Computed values

Calculations on a (001)-cut slab of Ba3Pd3Cu (about 15 Å thick (on the ordered crystal's own axes), with Zn for the outermost Pd) with DFT-HSE06 yield a vacuum work function of 2.66 eV.
With DFT-r2SCAN, we obtain for the (110) surface plane of V3SiC [Cmcm] (5.8 Å film) a vacuum work function of 3.71 eV.
Calculations on a two-dimensional crystal of Ni2BiS [Pmma] (2 layers) with DFT (LDA) yield a vacuum work function of 4.32 eV.
Calculations on the (11-20) surface plane of MnFe2Ni [P-6m2] (4.9 Å film) with DFT-PBEsol (remark: doubtful: the cells may differ in a second way, such as a distortion that only some of them made, so their differences needn't come from the stated change) yield a vacuum work function of 4.04 eV.
With r²SCAN+D3(BJ)-ATM, we obtain for the (001) surface plane of orthorhombic SrNbO3 (11.3 Å film) a vacuum work function of 2.80 eV.
Calculations on the (110) surface plane of LaRhP [I4_1md] (7.2 Å film) with optB88-vdW yield a vacuum work function of 3.73 eV.
Calculations on the (110) surface plane of Mg3Y2Sc [P4/mmm] (10.4 Å film) with mTASK yield a vacuum work function of 3.41 eV.
Calculations on a (0001)-cut slab of Mg6Ir2Rh (about 8 Å thick (on the ordered crystal's own axes), with Ag for the outermost Mg) with optB88-vdW yield a vacuum work function of 4.43 eV.
With r²SCAN+SOC, we obtain for the (110) surface plane of Nb3Au2 [I4/mmm] (4.8 Å film) a vacuum work function of 4.48 eV.
With DFT-HSE06, we obtain for the (110) surface plane of Y5Ir4In [P4/mmm] (4.7 Å film) a vacuum work function of 3.21 eV.
Calculations on the (101) surface plane of Sc4ZrAg5 [P4/mmm] (9.9 Å film) with DFT-PBEsol yield a vacuum work function of 3.62 eV.
Calculations on the (100) surface plane of Au3Ag2In2 [C2/m] (17.7 Å film) with BEEF-vdW yield a vacuum work function of 4.50 eV.
Calculations on the (10-10) surface plane of TiMoN2 [P-3m1] (7.4 Å film) with DFT (LDA) yield a vacuum work function of 4.59 eV.
With DFT-HSE06, we obtain for a (100)-cut slab of AuIn3 (about 10 Å thick, with Ag for the outermost In) (remark: doubtful: the cells may differ in a second way, such as a distortion that only some of them made, so their differences needn't come from the stated change) a vacuum work function of 4.36 eV.
With HSEsol+SOC, we obtain for a (100)-cut slab of NbIr2Cu (about 8 Å thick ({110} on the underlying tetragonal axes), with Ag for the outermost Cu) a vacuum work function of 4.64 eV.
Calculations on the (001) surface plane of SrGa2Al [Pnma] (11.4 Å film) with r²SCAN+SOC yield a vacuum work function of 3.49 eV.
With DFT-HSE06, we obtain for the (010) surface plane of SrAgAl2Si [Imm2] (10.9 Å film) a vacuum work function of 3.61 eV.
Calculations on the (010) surface plane of Ta6W5Mo [Immm] (20.4 Å film) with DFT-HSE06 yield a vacuum work function of 4.96 eV.
With DFT-PBEsol, we obtain for the (110) surface plane of TiVMoCo [F-43m] (6.3 Å film) a vacuum work function of 4.62 eV.
Calculations on the (10-10) surface plane of Zr3In [P6_3/mmc] (10.8 Å film) with vdW-DF3-opt2 yield a vacuum work function of 3.64 eV.
Calculations on a (110)-cut slab of CoTi2Se4 (about 10 Å thick, with S for the outermost Se) with DFT-r2SCAN (remark: doubtful) yield a vacuum work function of 4.76 eV.
Calculations on a (100)-cut slab of Pd2Zn5 (about 13 Å thick) with DFT (LDA) yield a vacuum work function of 4.13 eV.
Calculations on the (10-10) surface plane of Mg6La2Ge3 [P-62m] (7.1 Å film) with r²SCAN+SOC yield a vacuum work function of 3.68 eV.
With DFT-PBEsol, we obtain for the (10-10) surface plane of Zr6RuIn [R-3] (7.0 Å film) a vacuum work function of 3.75 eV.
With DFT-r2SCAN, we obtain for the (001) surface of SrCa4Ag2 [P21/m] (8.2 Å film) a vacuum work function of 2.61 eV.
Calculations on the (110) surface plane of Sr2PdAg [Fm-3m] (10.6 Å film) with rev-vdW-DF2 yield a vacuum work function of 2.61 eV.
With DFT-PBEsol, we obtain for the (001) surface of ScNbGe [I4/mmm] (14.8 Å film) a vacuum work function of 2.97 eV.
With DFT-r2SCAN, we obtain for the (311) surface plane of L12 VCo3 (5.2 Å film) (remark: doubtful) a vacuum work function of 4.34 eV.
With DFT-HSE06, we obtain for a (100)-cut slab of HfTi2Al2 (about 7 Å thick (on the ordered crystal's own axes), with In for the outermost Al) a vacuum work function of 4.02 eV.
Calculations on the (11-20) surface plane of V2RhC [R3m] (5.7 Å film) with DFT-r2SCAN yield a vacuum work function of 4.13 eV.
Calculations on the (100) surface plane of Ag2CuIn4 [C2/m] (11.9 Å film) with DFT-r2SCAN (remark: doubtful) yield a vacuum work function of 3.91 eV.
Calculations on the (111) surface plane of Cu3Si (tricopper silicide) [Pm-3m] (10.4 Å film) with DFT-PBEsol yield a vacuum work function of 4.90 eV.